Computed values

## PdAuSn4Sb4 in C222, +2.4% uniaxial strain along [010], other dimensions held
PBEsol results
σ_uniaxial (tensile > 0): 2.205 GPa

## Fe₃Co₃Pt₂ in Pmmm, +0.75% uniaxial strain along [100]
PBEsol results
remark: doubtful
σ_uniaxial (tensile > 0): 1.197 GPa

## BaSrHfTiO6 in Cm, +2% uniaxial strain along [001], other dimensions held
PBE results
σ_uniaxial (tensile > 0): 5.580 GPa

## In₂GaSb₂Bi in Imm2, -3% uniaxial strain along [001]
PBEsol results
σ_uniaxial (tensile > 0): -0.978 GPa

## NiCuAl₂ in P4/mmm, +2% uniaxial strain along [001]
PBE results
remark: doubtful
σ_uniaxial (tensile > 0): 1.253 GPa

## Co₃NiCu in R3m, +1.6% uniaxial strain along [0001]
PBEsol results
remark: doubtful
σ_uniaxial (tensile > 0): 5.567 GPa

## sulvanite-type copper tantalum selenide in P4̄3m, -1.5% uniaxial strain along [111], other dimensions held
PBE results
remark: doubtful
σ_uniaxial (tensile > 0): -0.914 GPa

## CoCu in P-6m2, +1% uniaxial strain along [11-20]
PBEsol results
remark: doubtful
σ_uniaxial (tensile > 0): 2.205 GPa

## Ge2BiSb3Te8 in Cm, -1.5% uniaxial strain along [010]
r2SCAN results
remark: doubtful: the cells may differ in a second way, such as a distortion that only some of them made, so their differences needn't come from the stated change
σ_uniaxial (tensile > 0): -0.787 GPa

## Ag₅AuIn₂ in C222, -1.6% uniaxial strain along [010]
PBEsol results
σ_uniaxial (tensile > 0): -0.912 GPa

## TiCuAl₂ in Imm2, +1.5% uniaxial strain along [010]
PBE results
remark: doubtful
σ_uniaxial (tensile > 0): 2.788 GPa

## Fe₂Pt₃Ni₃ in P4mm, -2% uniaxial strain along [001]
PBEsol results
remark: doubtful
σ_uniaxial (tensile > 0): -3.391 GPa

## TaNbO5 in Pmn21, +3% uniaxial strain along [001], other dimensions held
PBE results
σ_uniaxial (tensile > 0): 8.491 GPa

## ordered Rb₀.₅Li₀.₅TaO₃ in Pmm2, +2% uniaxial strain along [100], other dimensions held
PBEsol results
σ_uniaxial (tensile > 0): 7.264 GPa

## copper(II) sulfide in P4₂/mmc, +1.6% uniaxial strain along [100]
PBEsol results
remark: doubtful
σ_uniaxial (tensile > 0): 1.489 GPa

## Ga2CS in R3m, +2% uniaxial strain along [0001], other dimensions held
PBEsol results
σ_uniaxial (tensile > 0): 2.591 GPa

## RhCuAl₄ in I422, +1% uniaxial strain along [001]
PBEsol results
σ_uniaxial (tensile > 0): 1.657 GPa

## Sc₃InO₆ in R3, -3.6% uniaxial strain along [0001], other dimensions held
PBE results
σ_uniaxial (tensile > 0): -8.713 GPa

## BiSbTe in P3m1, +3% uniaxial strain along [1-100]
PBEsol results
σ_uniaxial (tensile > 0): 1.328 GPa

## lutetium fluoride in P3̄c1, +3.6% uniaxial strain along [0001]
PBEsol results
σ_uniaxial (tensile > 0): 6.601 GPa

## Ba4SbNbS8 in C2/m, +2.4% uniaxial strain along [010]
PBE results
σ_uniaxial (tensile > 0): 1.650 GPa

## RbCuTiN₂ in P4̄m2, +0.75% uniaxial strain along [001]
PBEsol results
remark: doubtful
σ_uniaxial (tensile > 0): 0.991 GPa

## NiCu₄ in R3̄m, -1.2% uniaxial strain along [0001]
PBEsol results
remark: doubtful
σ_uniaxial (tensile > 0): -3.241 GPa

## CuAu-ordered GaAs₀.₅Sb₀.₅, +1.5% uniaxial strain along [001]
PBE results
remark: doubtful
σ_uniaxial (tensile > 0): 0.979 GPa

## AgInSn₂ in P6̄m2, -1% uniaxial strain along [11-20]
PBEsol results
σ_uniaxial (tensile > 0): -0.187 GPa

## LaYAl₂O₆ in R32, +2.4% uniaxial strain along [11-20]
PET-MAD-S 1.6+D3(BJ) (machine-learned potential) results
σ_uniaxial (tensile > 0): 7.420 GPa

## ordered Ga₀.₅Al₀.₂₅In₀.₂₅Sb in Pmm2, +1.5% uniaxial strain along [010]
PBE results
σ_uniaxial (tensile > 0): 0.964 GPa

## NbHf₃O₈ in P2/m, +3% uniaxial strain along [010]
r2SCAN results
σ_uniaxial (tensile > 0): 9.952 GPa

## Hf₂ZrTaO₈ in Amm2, -4.5% uniaxial strain along [010], other dimensions held
PBEsol results
σ_uniaxial (tensile > 0): -17.82 GPa

## lithium cuprate in C2/c, -1.5% uniaxial strain along [100], other dimensions held
LDA results
remark: doubtful
σ_uniaxial (tensile > 0): -2.436 GPa

## stannite Cu₂HgSnSe₄ in I4̄2m, +4.5% uniaxial strain along [001]
PBEsol results
remark: doubtful
σ_uniaxial (tensile > 0): 1.650 GPa

## alpha-tungsten trioxide in P4/ncc, +3% uniaxial strain along [110]
PBEsol results
σ_uniaxial (tensile > 0): 8.682 GPa